Calculations on Cd<sub>4</sub>O<sub>2</sub>TeSe (space group I-4) with DFT (PBEsol) yield a formation energy of -0.7 eV per atom.
With DFT (PBEsol), we obtain for Bi<sub>3</sub>Mg<sub>4</sub>Rb<sub>4</sub>As (space group I4mm) a formation energy of -0.5 eV per atom.
Calculations on the neutral point defect Li<sub>i</sub> in NbSi<sub>4</sub>C<sub>5</sub> (space group P3m1) (supercell size: 70 atoms) with DFT (PBEsol) yield an electronic density of states near the Fermi level (within about 0.4 eV) of 0.210 states/eV per atom.
Calculations on Sn<sub>2</sub>Au<sub>3</sub>Sr (space group C2/m) with hybrid DFT (HSE06) (remark: doubtful: it includes the strain energy of another functional's geometry) yield a formation energy of -0.5 eV per atom.
Calculations on the neutral point defect Li<sub>i</sub> in Al<sub>2</sub>BaS<sub>2</sub>Se<sub>2</sub> (space group Cccm) (supercell size: 42 atoms) with hybrid DFT (HSE06) yield a greatest distance moved by any host atom of 0.118 Å.
With DFT (PBEsol), we obtain for a (110) slab of MoNb<sub>2</sub>Ti (space group F-43m) (film 9.1 angstroms in thickness) an electronic density of states near the Fermi level (within about 0.2 eV) of 1.296 states/eV per atom.
With hybrid DFT (HSE06), we obtain for the neutral point defect Va<sub>Bi</sub> (12-fold site) in Bi<sub>5</sub>Au<sub>3</sub>Sb (space group P31m) (27-atom supercell, referenced to the pure elements) (remark: doubtful: it includes the strain energy of another functional's geometry) an E<sub>f</sub> of 0.3 eV.
With DFT (r2SCAN), we obtain for PdPt<sub>4</sub>Ru (space group P4/mmm) an atomic volume of 15 Å³ per atom.
With r2SCAN+SOC, we obtain for the neutral point defect Va<sub>Sc</sub> in Ga<sub>2</sub>CuSc<sub>2</sub> (space group P4/mbm) (supercell size: 30 atoms) an electronic density of states near the Fermi level (within about 0.4 eV) of 0.653 states/eV per atom.
Calculations on GaAl5As6 (space group Pmm2) with TPSS yield a calculated largest spacing between adjacent energy levels near the Fermi level of 1.483 eV and a calculated energy gap between occupied and unoccupied states of 1.483 eV.
Calculations on an atomically thin sheet of PdTeI<sub>2</sub> (space group P2<sub>1</sub>/m) (layer count 2) with optB88-vdW yield an electron affinity of 5.6 eV.
With DFT (r2SCAN), we obtain for a (110) slab of Ag<sub>2</sub>YLa (space group P4/mmm) (film 7.7 angstroms in thickness) an electronic density of states near the Fermi level (within about 0.2 eV) of 0.944 states/eV per atom.